Computed values

crystal; space group; case; functional; remark; result; measured
SiO2; P6322; (10-10) surface, ending in half a plane of O over Si2O; r2SCAN; -; surface energy σ 0.60 J/m^2; SiO2 (quartz, P3121): surface energy 1 J/m² (single crystal, (10-10) face)
Pb2CaP2; P6_3/mmc; -; r2SCAN+rVV10; -; "theoretical monolayer band gap 1.39 eV; theoretical Eg,dir (monolayer) 1.67 eV; theoretical energy gap of an isolated layer including spin–orbit effects 1.25 eV"; -
monoclinic HfO2; P21/c; C on O's site next to Sn on Hf's site; HSE06; "the host may rearrange around C_O–Sn_Hf(+6); C_O–Sn_Hf(+6) may not be converged"; total magnetic moment in charge state +6 0 Bohr magnetons; -
BiAgCa; P6_3mc; H_i, in the growth that favours it most; r2SCAN+rVV10 with HSE06 band edges; -; defect formation energy E^f for a mid-gap Fermi level 1.33 eV; -
Ni2SrAs2; I4/mmm; (001) surface plane, outermost layer a half-occupied layer of Sr, subsurface As; r2SCAN; -; Δz of surface Sr (positive away from the slab center) -0.42 Å; -
TaY2LaO7; Cmcm; (001) surface plane, outermost layer 2 O, subsurface LaTa, from the bulk band edges; r2SCAN; -; electron affinity χ 1.55 eV; -
ScAlPo3; Ama2; -; r2SCAN+rVV10; -; "single-layer ionization energy (IE) 4.70 eV; 1L electron affinity 4.05 eV; layer thickness between outermost atomic planes 8.59 Å; center-to-center distance between adjacent layers in the bulk 11.87 Å; d_min (interlayer, atom to atom) 3.97 Å"; -
Y2O2.938Se0.062; Ia-3; random-alloy phase; r2SCAN; -; volume 15.1 A^3/atom; -
K2NiF4-type dicalcium germanate; I4/mmm; V_O, site 4e at 0 0 0.16; r2SCAN with HSE06 band edges; further charges may be stable; "(2+/0) defect level above the top of the valence band 3.06 eV; (2+/0) defect level below the bottom of the conduction band 2.03 eV"; -
CaSrNF; R3m; V_Sr, in the growth that favours it most; r2SCAN with HSE06 band edges; -; defect formation energy E^f for a mid-gap Fermi level 2.63 eV; -
Rb2Co3S4; Ibam; (110) surface, ending in half a plane of Co over 2 S and Rb, from the bulk band edges; HSE06; -; electron affinity χ 3.23 eV; -
NdCuS2; P21/c; Cu on Nd's site; HSE06; "further charges may be stable; 4f levels left out"; "(0/1−) defect level above the top of the valence band 0.07 eV; (0/1−) defect level below the bottom of the conduction band 2.00 eV; (1−/2−) defect level above the top of the valence band 0.94 eV; (1−/2−) defect level below the bottom of the conduction band 1.13 eV"; -